Simulation summary

## BN (F-43m), interstitial W, neutral, 1e20 defects/cm³
r2SCAN + T-matrix and Boltzmann transport results
remark: this method missed its lab check
mean phonon-defect scattering rate from the force-constant change alone (3 THz): 3.5 ns⁻¹
mean phonon-defect scattering rate from the force-constant change alone (4 THz): 14 ns⁻¹
mean phonon-defect scattering rate from the force-constant change alone (6 THz): 150 ns⁻¹
mean phonon-defect scattering rate from the force-constant change alone (8 THz): 310 ns⁻¹
mean phonon-defect scattering rate from the force-constant change alone (12 THz): 350 ns⁻¹
mean phonon-defect scattering rate from the force-constant change alone (16 THz): 290 ns⁻¹

## isolated In adatom on single-layer MoSe2
PBEsol results
remark: the same calculation in r2SCAN+rVV10 missed its lab check on metal adatoms
adsorption energy from the free atom (negative if bound): -1.207 eV

## beta-gallium sesquioxide, complex of a gallium-site vacancy and calcium incorporated on the gallium sublattice, on the Ga site with 4 O neighbours at a mean 1.84 Å and the Ga site with 4 O neighbours at a mean 1.84 Å, net spin 4 μB at charge +2 and 3 μB at charge +1, in a metastable form at charge +1
DD-r2SCAN results
remark: it has rearranged away from the named sites; one charge is never the lowest (negative U); the same atoms are lower as another defect; the spin is unsure; such values missed their lab check
emission width at 0 K (electron capture at charge +2): 0.59 eV

## adsorbate-free W(110), C atom (in CF; bonded to F, and to 4 W of the surface) of reacted CF3 (split into CF (on W) and 2 × F (on W)), coverage 0.88 per nm²
r2SCAN ΔSCF on r2SCAN+rVV10 geometries results
remark: not checked against measurements; other products may be lower
core-level C 1s binding-energy shift (relative to C bonded to 4 H in gaseous CH4, after adding the adsorbate-free surface's work function): -1.40 eV
initial-state part of the C 1s shift (relative to C bonded to 4 H in gaseous CH4, after adding the adsorbate-free surface's work function): 3.51 eV
final-state (screening) part of the C 1s shift (relative to C bonded to 4 H in gaseous CH4, after adding the adsorbate-free surface's work function): -4.91 eV

## Ge(100)-(2×1) with one OH and one H coadsorbed on each dimer in a non-alternating arrangement along the row, O atom (in O2; bonded to O, and to Ge of the surface; one of 2 alike) of reacted O3 (split into O (on Ge) and O2 (on Ge)), coverage 0.78 per nm²
r2SCAN ΔSCF on r2SCAN+rVV10 geometries results
remark: not checked against measurements; other products may be lower
initial-state part of the O 1s shift (relative to O bonded to O in gaseous O3): -1.95 eV

## tungsten mononitride (Pm-3m), solute Rh atoms, rich limits set by the pure elements or spontaneous vacancies, ignoring other compounds
PBEsol on r2SCAN geometries results
remark: not checked against measurements
equilibrium activation energy of diffusion as an interstitial, from its most stable site (W-rich): 5.05 eV
equilibrium activation energy of diffusion as an interstitial, from its most stable site (N-rich): 6.14 eV

## Ge4Se3S (P-1), hydrogen incorporated on the selenium sublattice, an ordered alloy, on the 2i site with 3 Ge neighbours at a mean 2.57 Å
r2SCAN+rVV10 with HSE06 band edges results
remark: this method missed its lab check on levels
zero phonon line (hole capture at charge 0): 0.75 eV

## clean (0001)-oriented α-Al2O3 surface, C atom (bonded to 3 H and C) of intact adsorbed HNEtMe, coverage 0.73 per nm²
PBEsol ΔSCF on r2SCAN+rVV10 geometries results
core-level C 1s binding energy (from the vacuum level of the adsorbate-free surface, calibrated to one measured line): 290.33 eV

## SiH3Cl* → SiH3* + Cl* on Si-terminated C54-TiSi2(111) with 15.4 F/nm² preadsorbed, 1.36 nm² cell
optB88-vdW//rev-vdW-DF2 results
remark: the same calculation in rev-vdW-DF2 missed its lab check on clean surfaces' barriers; the layer has a lower arrangement that the search missed; the barrier may be too high, as the path starts above the reactants' lowest state; the surface itself rearranges; counts from the reactant's rearranged layer; the top may be too high, as its layer is in a higher form than the reactant's; may include a further rebuilding of the surface; it binds differently on the clean surface
energy of the transition state less that on the clean surface, both relative to the gas: 1.50 eV

## amorphous multicomponent oxide with In, Ga and Zn cations in a mole ratio of 3:2:1, O atom (bonded to 2 In and 1 Ga; 3.31 Å from the defect) at an O vacancy holding one H (charge -1; as H on metal; the missing O was bonded to 2 In and 1 Ga; nearest metals Ga at 1.7 Å, In at 1.8 Å, In at 2.2 Å, Ga at 3.1 Å and Ga at 3.4 Å)
r²SCAN results
remark: not checked against measurements; a learned potential made the glass; it may ionize in a larger cell; metals trap two of the electrons, and in HSE06 such forms are almost never as stable as charge +1; without the cell's charged background, about 0.2 eV higher per unit of positive charge; with the core hole its sign may differ
initial-state O 1s binding-energy shift (relative to its element's mean in the defect-free film): -0.51 eV
initial-state O 1s binding-energy shift (relative to the same atom without the defect): -0.12 eV

## TiAlN2 (I41/amd), V_Al–I complex, I next to 6 N and 1 Ti, one Ti atom moved from its own site to a site of Al
r²SCAN results
remark: not checked against measurements; the small cell strains the interstitial, raising its energy; the lone vacancy reconstructs, with one Ti atom moved from its own site to a site of Al
binding energy of interstitial I to the vacancy (positive if they attract, without zero-point energy): 4.02 eV
binding energy of interstitial I to the vacancy (positive if they attract, with zero-point energy): 4.02 eV

## amorphous hydrogenated silicon carbide (a-SiC:H) containing 42 at.% hydrogen (Si40C44H60 model), reaction Si-CH3 + CH3OH → Si-OCH3 + CH4 of one molecule with one Si-CH3 bond, at one 1.89 Å bond picked as typical, with the attacked Si bonded to 4 C, and the leaving C to 3 H and 1 Si at angles of 111°, 111° and 112° to the bond
rev-vdW-DF2 on r2SCAN+rVV10 geometries results
remark: not checked against measurements; the glass is a bond-switching model
energy of the molecule beside the bond before it reacts (relative to the free gas and the empty glass): 0.62 eV

## amorphous multicomponent oxide with In, Ga and Zn cations in a mole ratio of 4:1:1, O atom (bonded to 4 In; 2.90 Å from the defect) at interstitial H (charge -1; as a hydroxyl; nearest metals Ga at 2.5 Å, Ga at 2.5 Å, In at 2.6 Å, In at 2.7 Å and In at 2.8 Å)
LAK on r2SCAN geometries results
remark: such values missed their lab check; a learned potential made the glass; the structure isn't a minimum in HSE06; metals trap two of the electrons, and in HSE06 such forms are almost never as stable as charge +1
quadrupole coupling C_Q of ¹⁷O: 1.38 MHz

## amorphous In-Ga-Zn oxide (In:Ga:Zn = 1:4:1), Ga atom (with a share of the trapped electrons; neighbours O at 1.96, 2.05, 2.05 and 2.16 Å; nearest metal Ga at 2.88 Å; 1.78 Å from the defect) at an O vacancy (charge 0; the missing O was bonded to 1 In and 2 Ga; nearest metals Ga at 1.8 Å, In at 1.8 Å, Ga at 2.6 Å, Ga at 3.3 Å and Ga at 3.3 Å)
r²SCAN results
remark: such values missed their lab check; a learned potential made the glass
quadrupole coupling C_Q of ⁷¹Ga: -6.1 MHz
field-gradient asymmetry η: 0.86

## elemental rhodium (Fm-3m), step kink (step edge ∥ [011]) on the (100) surface, unreconstructed, from the vicinal (11 -2 1) surface with kinks 8.0 Å apart and terraces 9.8 Å wide, for the Rh atom with 9 neighbours within 3.20 Å
PBEsol results
outward displacement from the bulk site (normal to the vicinal surface): 0.00 Å
mean change in its bond lengths from the bulk: -0.6 %
centre of its occupied d states (relative to the Fermi level): -2.57 eV

## gaseous ZnEt(OiPr), name: ethyl(isopropoxo)zinc
G0W0@ωB97X-D3(BJ)//ωB97X-D3(BJ) results
remark: not checked against measurements
binding energy of occupied level 2 (counted from the highest, with levels of like energy grouped): 9.6 eV
binding energy of occupied level 3 (counted from the highest, with levels of like energy grouped): 10.5 eV
binding energy of occupied level 4 (counted from the highest, with levels of like energy grouped): 12.5 eV
binding energy of occupied level 5 (counted from the highest, with levels of like energy grouped): 12.6 eV
binding energy of occupied level 6 (counted from the highest, with levels of like energy grouped): 12.9 eV
binding energy of occupied level 7 (counted from the highest, with levels of like energy grouped): 13.2 eV

## hexagonal gallium mononitride, complex of scandium incorporated on the gallium sublattice and arsenic incorporated on the nitrogen sublattice, charge +2, spin 1, about Cs symmetry, nucleus: Ga with 4 N at 1.92 to 1.97 Å, 5.01 Å from the atom with the most spin, mean of 2 alike
HSE06 results
quadrupole coupling eQVzz/h of ⁶⁹Ga: 12.5 MHz
field-gradient asymmetry η: 0.68
net spin on the atom (in its Voronoi cell): 0.005 electrons
net s spin on the atom (in its PAW sphere): -0.001 electrons
net p spin on the atom (in its PAW sphere): 0.005 electrons
net d spin on the atom (in its PAW sphere): 0.004 electrons

## SiO2 on Si(001), Si dangling bond (backed by three Si, a model of the Pb1 centre) near the interface, 0.6 Å into the Si from interface 2, total charge -1, reaction: Si-H → bare Si + H in a nearby bond
HSE06 results
remark: one path at one site in one model; more than one step, with one saddle converged; this method missed its lab check
energy of the transition state relative to the neutral passivated site alone and an electron at the conduction edge of Si: 2.87 eV

## m-hafnium(IV) oxide, complex of tungsten incorporated on the hafnium sublattice and barium incorporated on the hafnium sublattice, charge +1, spin 1/2, about C1 symmetry, nucleus: O with 3 Hf at 2.01 to 2.88 Å, 1 O at 2.03 Å and 1 Ba at 2.45 Å, 2.03 Å from the atom with the most spin
HSE06 results
remark: a lower, rearranged state exists
isotropic ¹⁷O hyperfine coupling a: -66.9 MHz
axial ¹⁷O hyperfine coupling b (A∥ = a + 2b): -70.3 MHz
quadrupole coupling eQVzz/h of ¹⁷O: -5.84 MHz
field-gradient asymmetry η: 0.37
net spin on the atom (in its Voronoi cell): 0.413 electrons
net s spin on the atom (in its PAW sphere): 0.011 electrons

## Al-As bond oxidation in an aqueous medium with H2O2 as the oxidizing agent (AlAs represented by an AlCl2(H2O)-AsH2 cluster), 3 further explicit waters, etchant at 1 mol/L, multistep oxidation
ωB97M-V/C-PCM//B3LYP-D4 results
remark: this method missed its lab check; includes the metal's uptake of water; the metal may hold too few waters
Gibbs energy of the third intermediate relative to the separated reactants (with the bond whole and a new group other than water on the metal, 25 °C): -52.7 kJ/mol
Gibbs energy of the product complex relative to the separated reactants (25 °C): -397.3 kJ/mol

## beta-trisilicon tetranitride, complex of antisite silicon on the nitrogen sublattice and antisite silicon on the nitrogen sublattice, charge -1, spin 1/2, on the N site with 3 Si at a mean 1.73 Å and the N site with 3 Si at a mean 1.73 Å, about C1 symmetry, nucleus: Si with 4 N at 1.73 to 1.74 Å, 5.29 Å from the atom with the most spin
DD-PBE0 on HSE06 geometries results
remark: this charge is never the stable one
net spin on the atom (in its Voronoi cell): 0.011 electrons

## a-InZnO (In:Zn = 1:5), Zn atom (bonded to 4 O at 1.94 to 2.05 Å) (the higher in coupling of 2 such), defect-free, quenched sample 3
r²SCAN results
remark: such values missed their lab check; a learned potential made the glass
quadrupole coupling C_Q of ⁶⁷Zn: 16.6 MHz
field-gradient asymmetry η: 0.74

## homogeneous gas reaction in which Ga(CH3)3 and SiF4 swap ligands to yield Ga(CH3)2F and SiF3CH3
CCSD(T)//ωB97X-D3(BJ) results
remark: not checked against measurements; its basis overbinds saddles with such heavy atoms, so the barrier is probably too low
activation enthalpy at 298 K (from separated reactants, singlet path): 83.4 kJ/mol

## α-cristobalite SiO2(101) with 4.9 single silanols per nm², band of the Si-O stretch of OH bonded to Si (mixed with the motion of the slab's own bonds; bend of OH bonded to Si; the 2nd highest in wavenumber of 3 such; 2 modes per cell) at the reacting site after the step O-H* + Si(nPr)(OMe)3 → O-Si(OMe)3* + C3H8, 1.6 nm² cell
rev-vdW-DF2 results
remark: the product may have lower forms
mean length of the stretching bonds: 1.634 Å